Within vdW-DF-cx, SnGeSi8C10 (Pm) is found to have a hole conductivity effective mass (directional harmonic mean) of 0.623 m_e.
In2Ga4P3As3 (Cm) was studied in PBEsol, where its hole conductivity effective mass (directional harmonic mean) equals 0.121 m_e and its formation energy referenced to the P3m1 phases of In2PAs and Ga2PAs equals 3.882 meV atom⁻¹.
Within r²SCAN, KLaZrTiO6 (I-4) (remark: doubtful) is found to have a hole conductivity effective mass (directional harmonic mean) of 1.307 m_e.
Within GLLB-SC, Hf2GeN4 (Imma) is found to have a hole conductivity effective mass (directional harmonic mean) of 0.682 m_e.
Within r2SCAN+D3(BJ), a sheet of LuOBiS2 (P4/nmm) (1 layer) is found to have a hole conductivity effective mass (directional harmonic mean) of 0.087 m_e.
Within PBEsol, Mg3SiGe2N6 (P31m) (remark: doubtful) is found to have a hole conductivity effective mass (directional harmonic mean) of 0.669 m_e.
Within rVV10, W2CrMoO12 (Cm) (remark: doubtful) is found to have a hole conductivity effective mass (directional harmonic mean) of 1.696 m_e and a formation energy referenced to the Pm phases of WMoO6 and WCrO6 of 2.016 meV atom⁻¹.
A nanosheet of 4H-cadmium iodide (P6_3mc) (1-layer slab) was studied in r2SCAN+D3(BJ), where its hole conductivity effective mass (directional harmonic mean) equals 0.762 m_e.
Ge3Sb2Se3Te3 (Cm) was studied in SCAN, where its hole conductivity effective mass (directional harmonic mean) equals 0.211 m_e.
Within LDA, AlIn2Ga5As8 (Cm) (remark: doubtful: the gap is so narrow that the bands may be inverted) is found to have a hole conductivity effective mass (directional harmonic mean) of 0.051 m_e.
Within rev-vdW-DF2, Sc4InN5 (I4/m) is found to have a hole conductivity effective mass (directional harmonic mean) of 0.447 m_e.
Sn4Se5S3 (Cm) was studied in PBE+D3(BJ), where its hole conductivity effective mass (directional harmonic mean) equals 0.764 m_e.
Ge2SeS3 (C2) was studied in PBEsol (remark: doubtful), where its hole conductivity effective mass (directional harmonic mean) equals 0.536 m_e.
BaSrPb2S4O16 (Pm) was studied in PBE, where its hole conductivity effective mass (directional harmonic mean) equals 2.148 m_e and its formation energy referenced to the Pmc21 phases of BaPbS2O8 and SrPbS2O8 equals 0.102 meV atom⁻¹.
Within GLLB-SC, a nanosheet of WS2 (tungsten disulfide) (P6_3/mmc) (1-layer slab) is found to have a hole conductivity effective mass (directional harmonic mean) of 0.411 m_e.
SrCaBrCl3 (R3m) was studied in PBE, where its hole conductivity effective mass (directional harmonic mean) equals 1.143 m_e.